First-principles data

Crystal	Symmetry	Case	Theory	Remark	Result	lab value
bixbyite indium(III) oxide	Ia3̄	defect pair of a molybdenum substitutional on indium and a magnesium substitutional on indium, energetically preferred configuration in each charge state	r²SCAN	not checked against measurements	transition level above valence band (+2/+1) 1.43 eV; pressure coefficient of the transition level's height above the valence band (+2/+1) -12 meV/GPa; pressure coefficient of the transition level's depth below the conduction band (+2/+1) 45 meV/GPa	-
MgZn7Se8	F-43m	Li on Zn's site, an ordered alloy, on the 4b site with 4 Se neighbours at a mean 2.47 Å	r2SCAN with HSE06 band edges + a hydrogenic model with r2SCAN's band mass	the host's gap may be too narrow; this method missed its lab check	transition level above valence band (0/-1) 0.13 eV; transition level below conduction band (0/-1) 2.37 eV	-
alpha-aluminum oxide	R3̄c	hydrogen substitutional on oxygen	G0W0 from r2SCAN + r2SCAN relaxation energies	the carriers may be the host's own; a charge may not be stable; the host's gap may be too narrow; not converged with the cell's size; not checked against measurements	transition level above valence band (0/-1) 7.72 eV	-
monoclinic HfO2	P21/c	La on Hf's site next to Sn on Hf's site, in its lowest form at each charge	HSE	the pair may not be bound; its two charges lie on unlike sites or axes; not checked against measurements	transition level above valence band (-1/-3) 4.71 eV; pressure coefficient of the transition level's height above the valence band (-1/-3) 53 meV/GPa; pressure coefficient of the transition level's depth below the conduction band (-1/-3) -53 meV/GPa	-
silicon carbodiimide nitride (Si₂CN₄)	Aea2	iron substitutional on silicon	HSE	less sure for a partly filled d or f shell; a charge may not be stable; the host's gap may be too narrow; this method missed its lab check	transition level above valence band (+1/0) 0.07 eV; transition level below conduction band (+1/0) 5.72 eV	-
diamond cubic Si	Fd-3m	Pt on Si's site next to interstitial F, net spin 1 μB at charge 0 and 0 μB at charge -1, in a metastable form at charge -1	DD-r2SCAN	-	transition level above valence band (0/-1) 0.98 eV; transition level below conduction band (0/-1) 0.17 eV	-
Aurivillius-phase strontium bismuth tantalate	Cmc2₁	nitrogen at an interstitial site	HSE	a lower state may be missing; an unsure finite-size correction; the host's gap is unsure; this method missed its lab check	transition level above valence band (+5/+3) 1.59 eV; transition level below conduction band (+5/+3) 2.17 eV	-
magnesium zinc selenide (MgZnSe₂)	P4̄m2	silicon substitutional on zinc, ordered alloy	HSE	the host's gap may be too narrow	transition level above valence band (+2/0) 1.95 eV; transition level below conduction band (+2/0) 1.00 eV	-
HZO (HfZrO₄)	Pc	defect pair of an yttrium substitutional on zirconium and a tungsten substitutional on hafnium, ordered alloy, lowest-energy configuration for each charge state	HSE	not checked against measurements	transition level above valence band (0/-1) 3.72 eV; pressure coefficient of the transition level's height above the valence band (0/-1) 11 meV/GPa; pressure coefficient of the transition level's depth below the conduction band (0/-1) 0 meV/GPa	-
aluminum nitride (AlN)	-	defect pair of a nitrogen vacancy defect and a beryllium substitutional on aluminum, energetically preferred configuration in each charge state	r²SCAN	not checked against measurements	transition level above valence band (+1/0) 1.19 eV; pressure coefficient of the transition level's height above the valence band (+1/0) -24 meV/GPa; pressure coefficient of the transition level's depth below the conduction band (+1/0) 66 meV/GPa	-
Ni_W–H_ad complex in free-standing monolayer 2H-WSe₂	-	-	dielectric-dependent range-separated hybrid r2SCAN	such values missed their lab check	transition level above valence band (-1/-2) 2.61 eV; transition level below conduction band (-1/-2) -0.03 eV; transition level relative to the vacuum level (-1/-2) -3.16 eV	-
gallium aluminum phosphide (GaAl₃P₄)	P4̄3m	fluorine at an interstitial site, ordered alloy	r2SCAN with HSE06 band edges	a lower state may be missing	transition level above valence band (+1/-1) 0.47 eV; transition level below conduction band (+1/-1) 1.84 eV	-
hexagonal lanthana	P3̄m1	calcium substitutional on lanthanum	r2SCAN with HSE06 band edges	r2SCAN misplaces the host's 4f levels; the host's gap may be too narrow; the carriers probably lie mostly on the host's atoms; this method missed its lab check	transition level above valence band (+1/-1) 1.01 eV; transition level below conduction band (+1/-1) 4.27 eV	-
zinc-blende GaP	F-43m	Cr on Ga's site, in its lowest form at each charge	r²SCAN	not checked against measurements	transition level above valence band (0/-1) 0.94 eV; pressure coefficient of the transition level's height above the valence band (0/-1) 10 meV/GPa; pressure coefficient of the transition level's depth below the conduction band (0/-1) -29 meV/GPa	GaP (F-43m): defect level above the valence band 1.13 eV (for Cr, acceptor, neutral to singly ionized (0/-), substitutional Ga site)
C	Fd-3m	As on C's site next to a vacancy of C, net spin 1 μB at charge 0 and 0 μB at charge -1	r²SCAN	this method missed its lab check	transition level above valence band (0/-1) 1.00 eV; transition level below conduction band (0/-1) 3.36 eV	-
4H-silicon carbide	-	defect pair of a scandium substitutional on silicon and an oxygen substitutional on carbon, energetically preferred configuration in each charge state	r²SCAN	not checked against measurements	transition level above valence band (0/-1) 2.22 eV; pressure coefficient of the transition level's height above the valence band (0/-1) 8 meV/GPa; pressure coefficient of the transition level's depth below the conduction band (0/-1) -6 meV/GPa	-
Al₂AsSb	P4̄m2	chlorine substitutional on arsenic, ordered alloy	HSE	spin-orbit coupling matters here, and is left out	transition level above valence band (+2/0) 0.75 eV; transition level below conduction band (+2/0) 0.59 eV	-
tungsten interstitial in amorphous Zr₂Al₂O₇	-	averaged over the lowest-energy site in each cell	r²SCAN	not checked against measurements; a learned potential made the glass	transition level above valence band (+6/+5) 1.77 eV; transition level above valence band (+5/+4) 2.18 eV; transition level above valence band (+4/+3) 2.42 eV; transition level above valence band (+3/+2) 2.56 eV; transition level above valence band (+2/+1) 3.02 eV	-
monoclinic zirconium dioxide	-	defect pair of an yttrium substitutional on zirconium and a tantalum substitutional on zirconium, energetically preferred configuration in each charge state	HSEsol	not checked against measurements	transition level above valence band (+1/0) 0.31 eV; pressure coefficient of the transition level's height above the valence band (+1/0) 7 meV/GPa; pressure coefficient of the transition level's depth below the conduction band (+1/0) 0 meV/GPa	-
α-quartz SiO2	P3221	Ga on Si's site next to Zr on Si's site, net spin 2 μB at charge +1 and 1 μB at charge 0, in a metastable form at charge 0	HISS	it has rearranged away from the named sites; the same atoms are lower as another defect; this method missed its lab check	transition level above valence band (+1/0) 1.12 eV; transition level below conduction band (+1/0) 7.85 eV	-
magnesium aluminate spinel	-	silicon substitutional on oxygen	G0W0 from r2SCAN + r2SCAN relaxation energies	an unsure finite-size correction; the host's gap may be too narrow; not converged with the cell's size; not checked against measurements	transition level above valence band (+5/+4) 1.68 eV	-
S₃SeZn₄	P4̄3m	tantalum substitutional on zinc, ordered alloy	HSE	spin-orbit coupling matters here, and is left out; less sure for a partly filled d or f shell; the host's gap may be too narrow	transition level above valence band (+3/+2) 0.62 eV; transition level below conduction band (+3/+2) 2.41 eV; transition level above valence band (+2/+1) 1.14 eV; transition level below conduction band (+2/+1) 1.89 eV	-
Dy2O3	Ia-3	interstitial Ru	DD-RSH-CAM	a lower state may be missing; less sure for a partly filled d or f shell; the host's gap may be too wide; this method missed its lab check	transition level above valence band (+1/0) 5.05 eV; transition level below conduction band (+1/0) 1.67 eV; transition level above valence band (0/-2) 6.12 eV; transition level below conduction band (0/-2) 0.60 eV	-
zircon-type ZrSiO₄	-	lithium substitutional on silicon	r2SCAN with HSE06 band edges + a polaron self-interaction correction	the host's gap may be too narrow; the carriers probably lie mostly on the host's atoms	transition level above valence band (0/-2) 2.09 eV; transition level below conduction band (0/-2) 4.36 eV	-